{"formula": "cubic PbZrO3", "sg": "Pm-3m", "xc": "DFT (LDA)", "computed band gap [eV]": 2.4}
{"formula": "GaSe (gallium selenide)", "case": "ultrathin sheet, uniaxial ε = -1% along the shortest lattice translation", "xc": "PW91", "computed band gap [eV]": 1.9}
{"formula": "monoclinic ScInN₂", "sg": "Cm", "xc": "DFT-PBEsol", "lattice constant a [Å]": 14.10, "lattice constant b [Å]": 3.234, "lattice constant c [Å]": 6.441, "density [g/cm³]": 6.544, "mean distance to the nearest neighbour [Å]": 2.246, "β of the conventional cell [°]": 103.2}
{"formula": "hexagonal WHfS₄", "sg": "P6̄m2", "xc": "DFT-PBEsol", "remark": "doubtful: it includes the strain energy of another functional's geometry", "energy of formation [eV per atom]": -1.1}